Formula	Case	Functional	Remark	Average segregation energy per solute atom (reference: most stable site in bulk Cu, negative if bound) [eV]
asymmetric Σ75 grain boundary (3 -4 0)/(2 -11 10) (52.2°) of Cu (fcc) with H at the interface	lowest arrangement found, 4.17 solute atoms per nm²	r²SCAN	not checked against measurements; the solute changed the boundary's structure; may depend on the cell's size	-0.30